First-principles data

Formula	Space group	Case	Method	Result	experiment
smithsonite (zinc(II) carbonate)	R$\bar{3}$c	-	r²SCAN	lowest optical phonon frequency at Γ (imaginary shown as negative) 153.6 cm⁻¹; average κ$_L$ at room temperature 5.256 W/(m·K); lattice contribution to the thermal conductivity normal to the c axis at room temperature 5.137 W/(m·K); c-axis phonon thermal conductivity κ$_{ph}$ at room temperature 5.495 W/(m·K); lattice thermal conductivity (κ$_{xx}$ + κ$_{yy}$ + κ$_{zz}$)/3 at room temperature with one isotope per element 5.337 W/(m·K)	thermal conductivity 2.56 W/(m K) (smithsonite, 298 K)
Mn$_6$N	P$\bar{3}$1m	+1.6% biaxial strain parallel to (0001)	r²SCAN	lowest optical phonon frequency at Γ (imaginary shown as negative) 172.2 cm⁻¹	-
TiRh$_2$Al$_3$	P4/mmm	+1.5% (001) biaxial strain, out-of-plane dimension fixed	HSE06	lowest optical phonon frequency at Γ (imaginary shown as negative) 110.7 cm⁻¹	-
L12 TiIr$_3$	Pm$\bar{3}$m	-	PBEsol	lowest optical phonon frequency at Γ (imaginary shown as negative) 133.6 cm⁻¹; λ 0.394; conduction-electron mean free path at room temperature 7.928 nm	-
platinum digermanide	Fm$\bar{3}$m	-	optB86b-vdW	lowest optical phonon frequency at Γ (imaginary shown as negative) 158.5 cm⁻¹	-
Hf$_2$Ge	I4/mcm	-	r²SCAN	lowest optical phonon frequency at Γ (imaginary shown as negative) 93.26 cm⁻¹	-
CsK$_2$ScP$_2$O$_8$	P$\bar{3}$m1	uniaxially strained by +2.4% along [11$\bar{2}$0], zero transverse strain	r²SCAN	lowest optical phonon frequency at Γ (imaginary shown as negative) 57.52 cm⁻¹; direction-averaged optical dielectric constant 2.833; directionally averaged long-wavelength refractive index 1.683	-
calcium dioxide	C2/c	uniaxial strain ε = +3% along [010]	r²SCAN	lowest optical phonon frequency at Γ (imaginary shown as negative) 171.3 cm⁻¹; direction-averaged optical dielectric constant 3.193; directionally averaged long-wavelength refractive index 1.787	unstrained CaO2 (tetragonal, I4/mmm): refractive index 1.895 (at 589 nm)
W2CuPt	P4/mmm	-	PET-MAD-S 1.6 (machine-learned potential)	lowest optical phonon frequency at Γ (imaginary shown as negative) 105.2 cm⁻¹	-
TaNbCo4Al6	I4/mmm	+1% biaxial strain in the (100) plane	PBEsol	lowest optical phonon frequency at Γ (imaginary shown as negative) 111.0 cm⁻¹	-
Ge2Si3C3	Pm	-	PET-OMat-S (machine-learned potential)	lowest optical phonon frequency at Γ (imaginary shown as negative) 132.8 cm⁻¹	-
Ga$_3$P$_2$Sb	I$\bar{4}$m2	P = 1.5 GPa	r²SCAN	lowest optical phonon frequency at Γ (imaginary shown as negative) 71.53 cm⁻¹; average κ$_L$ at room temperature 29.28 W/(m·K); lattice contribution to the thermal conductivity normal to the c axis at room temperature 33.30 W/(m·K); lattice thermal conductivity (κ$_{xx}$ + κ$_{yy}$ + κ$_{zz}$)/3 at room temperature with one isotope per element 30.54 W/(m·K)	-